First-principles data

(100) Rb13NaMgGe16 surface in #14 | DFT-r2SCAN | surface energy: 0.25 J/m²
potassium metaaluminate in #33 | DFT-r2SCAN | formation energy: -2.80 eV per atom [observed: KAlO2 (Pbca): formation enthalpy -1141 kJ/mol (298 K)]
Al2TeS4 in #87 | DFT-r2SCAN | net magnetic moment: 0.00 μB per atom
CsAsO3 in #14 | r2SCAN+rVV10 | bulk modulus: 26 GPa
hafnium pyroarsenate in #5, neutral O vacancy, O-rich | DFT-r2SCAN | formation energy: 2.55 eV
(102) Mn2Rh3Bi surface in #129 | DFT-r2SCAN | work function: 4.03 eV
Ni6Cu3Ga2Si in #139 | DFT-r2SCAN | shear modulus: 75 GPa | Young's modulus: 199 GPa
Tl3LuAlCl15 in C2221 | DFT-r2SCAN | density: 3.58 g/cm³ | energy above competing phases: 25 meV/atom | cohesive energy: 3.05 eV/atom
BaVReO7 in #4 | DFT-r2SCAN | shear modulus: 14 GPa | Young's modulus: 34 GPa
LaMgNTe in #129 | r2SCAN+rVV10 | volume: 24.2 Å³ per atom
KNbN2 in #152 | DFT-HSE06 | computed least direct gap: 2.66 eV
Ca3Si8H in #166 | DFT-r2SCAN | shear modulus: 50 GPa | Young's modulus: 121 GPa
KBa3Ag4 in Pmm2 | r2SCAN+rVV10 | net magnetic moment: 0.00 μB per atom
NdPmF6 in #150 | DFT-r2SCAN | shear modulus: 54 GPa | Young's modulus: 141 GPa
Gd2MgBe2Si2O10 in #14 | DFT-r2SCAN | formation energy: -3.33 eV per atom
ScZr2Ge3 in Cmcm | DFT-r2SCAN | volume: 18.9 Å³ per atom
Rb3BaGd2Lu2O7N in #8 | r2SCAN+rVV10 | bulk modulus: 97 GPa
dicalcium diarsenate in #2 | DFT-r2SCAN | formation energy: -2.28 eV per atom
sodium bismuth disulfide in #141 | r2SCAN+rVV10 | net magnetic moment: 0.00 μB per atom
MgZnBe2Se3S in #6 | r2SCAN+rVV10 | shear modulus: 34 GPa | Young's modulus: 87 GPa
La3ThO6I in #63 | DFT-r2SCAN | shear modulus: 31 GPa | Young's modulus: 80 GPa
Mn7(As3O6)2(OH)8 in #148, scheme: MBD-FI, parts: layers | HSE06+MBD-FI (on r2SCAN+U+rVV10's structures) | exfoliation energy in HSE06+MBD-FI: 7.3 meV/Å²
Ba12Pd23B in P3m1 | DFT-r2SCAN | volume: 22.0 Å³ per atom
(211) Os3Ge4As3 surface in #229 | the study of a molecule's splitting in DFT (r2SCAN, on a path from the gas that only a learned potential relaxed) (remark: on (211)) | barrier to splitting gaseous H2 in r2SCAN: 0 eV
(211) Pb2AlNbO6 surface in #225 | DFT-r2SCAN | surface energy: 0.88 J/m²
CsB4H in #139 | r2SCAN+rVV10 | formation energy: -0.18 eV per atom
CsLaPd4Si4 in P4/mmm | DFT-r2SCAN | volume: 22.1 Å³ per atom
Cu3Au-type Ni3Pt | DFT-r2SCAN | net magnetic moment: 0.71 μB per atom [observed: saturation moment per atom 0.38 μB (Cu3Au type (L1_2), ordered, annealed, ordered; extrapolated to 0 K)]
CsLuSc4Zr2N8 in #166 | DFT-r2SCAN | net magnetic moment: 0.00 μB per atom
(33-1) InGa2Sb3 surface in #9 | r2SCAN+rVV10 | surface energy: 0.63 J/m²
triclinic gadolinium disilicate | DFT-HSE06 | computed band gap: 6.41 eV
Y2Te2Se in #166 | HSE06+D3 | net magnetic moment: 0.00 μB per atom